First-principles data

r2SCAN+D4+SOC predicts that a (1 0 0)-oriented surface of Al2BP2As (space group I-4m2, no. 119) (5.5 Å film) has a surface energy γ of 1.12 J/m^2.

r2SCAN meta-GGA predicts that a (0 0 1)-oriented surface of Ti4Nb2Mo intermetallic (space group P-1, no. 2) (6.0 Å film) has a surface energy γ of 2.26 J/m^2.

mBEEF predicts that the (110) surface of TaIr (space group P4/mmm) (6.0 Å film) (remark: doubtful: it includes the strain energy of another functional's geometry) has a surface energy γ of 3.16 J/m^2.

DFT (PBEsol) gives a (10-11)-oriented surface of Mo2Ru5 intermetallic (space group R-3m, no. 166) (9.3 Å film) a surface energy γ of 2.99 J/m^2.

r2SCAN meta-GGA gives a (0 1 0)-oriented surface of ordered Hf0.25Ti1.75N (space group Imm2, no. 44) (10.4 Å film) a surface energy γ of 2.48 J/m^2.

HSE06 hybrid DFT gives a (1 0 0)-oriented surface of thallium mercury tin telluride (Tl2HgSnTe4) (space group I-42m, no. 121) (16.8 Å film) a surface energy γ of 0.12 J/m^2.

HSE06 hybrid DFT gives a (0 0 1)-oriented surface of Nb2Cu intermetallic (space group P4/nmm, no. 129) (9.0 Å film) (remark: doubtful: it includes the strain energy of another functional's geometry) a surface energy γ of 3.06 J/m^2.

DFT (PBEsol) predicts that a (10-10)-oriented surface of SrGa5 intermetallic (space group P6/mmm, no. 191) (11.8 Å film) has a surface energy γ of 0.91 J/m^2.

SevenNet-l3i5 (machine-learned potential) predicts that a (0 0 1)-oriented surface of monoclinic ferric arsenate (11.0 Å film) (remark: not the ground state) has a surface energy γ of 1.44 J/m^2.

r2SCAN meta-GGA predicts that the (10-10) surface of TaRu5 (space group P-62m) (8.2 Å film) has a surface energy γ of 3.12 J/m^2.

HSE06 hybrid DFT gives a (0001)-oriented surface of hexagonal lanthanum(III) bromide (space group P63/m, no. 176) (6.7 Å film) a surface energy γ of 0.31 J/m^2.

DFT (PBEsol) predicts that a (0 1 0)-oriented surface of ScZr5Rh6 intermetallic (space group Cmmm, no. 65) (6.9 Å film) has a surface energy γ of 1.69 J/m^2.

PBEsol+U predicts that a (1 0 0)-oriented surface of cesium copper gold chloride (Cs2CuAuCl6) (space group I4/mmm, no. 139) (14.2 Å film) (remark: doubtful: it includes the strain energy of another functional's geometry) has a surface energy γ of 0.11 J/m^2.

r2SCAN meta-GGA predicts that the (100) surface of Ti2Ga3 (space group P4/m) (15.5 Å film) has a surface energy γ of 1.66 J/m^2.

MACE-MPA-0 (machine-learned potential) predicts that the (110) surface of Ir2NiGe4 (space group C2/m) (10.1 Å film) has a surface energy γ of 1.19 J/m^2.

PET-OMat-S (machine-learned potential) predicts that a (0 0 1)-oriented surface of titanium niobium antimonide (TiNbSb) (space group P4/nmm, no. 129) (17.6 Å film) has a surface energy γ of 2.45 J/m^2.